At the PBEsol on r2SCAN+rVV10 geometries level, perovskite SrTiO3 ((001) film clamped to the lattice of LaNiO3, space group I4cm, pseudocubic axes a ≤ b) (remark: not checked against measurements) shows a mean Born effective charge of Sr along a of 2.50 e, a mean Born effective charge of Sr along b of 2.50 e, a mean Born effective charge of Sr along c of 2.64 e, a mean Born effective charge of Ti along a of 7.21 e, a mean Born effective charge of Ti along b of 7.21 e and a mean Born effective charge of Ti along c of 5.98 e.
At the PBEsol on r2SCAN+rVV10 geometries level, Ruddlesden-Popper Sr2TiO4 ((001) film clamped to the lattice of SrMoO3, space group Fmm2, the ideal Ruddlesden-Popper cell's axes a ≤ b) (remark: not checked against measurements) shows a mean Born effective charge of Sr along a of 2.36 e, a mean Born effective charge of Sr along b of 2.36 e, a mean Born effective charge of Sr along c of 2.74 e, a mean Born effective charge of Ti along a of 6.71 e, a mean Born effective charge of Ti along b of 6.71 e and a mean Born effective charge of Ti along c of 5.33 e.
According to PBEsol on r2SCAN+rVV10 geometries, perovskite (SrTiO3)_4 containing 1 Sr-site La and 1 Ti-site Al (lowest arrangement found, (001) film clamped to the lattice of SrRuO3, space group P1, pseudocubic axes a ≤ b) (remark: not checked against measurements; for one orientation of the dopants) has a mean Born effective charge of Sr along a of 2.58 e, a mean Born effective charge of Sr along b of 2.58 e, a mean Born effective charge of Sr along c of 2.60 e, a mean Born effective charge of La along a of 4.41 e, a mean Born effective charge of La along b of 4.14 e and a mean Born effective charge of La along c of 4.18 e.
According to PBEsol on r2SCAN+rVV10 geometries, Sr3Ti2O7 in the Ruddlesden-Popper structure ((001) film clamped to the lattice of SrRuO3, space group I4/mmm, the ideal Ruddlesden-Popper cell's axes a ≤ b) (remark: not checked against measurements) has a mean Born effective charge of Sr along a of 2.44 e, a mean Born effective charge of Sr along b of 2.44 e, a mean Born effective charge of Sr along c of 2.69 e, a mean Born effective charge of Ti along a of 7.03 e, a mean Born effective charge of Ti along b of 7.03 e and a mean Born effective charge of Ti along c of 5.89 e.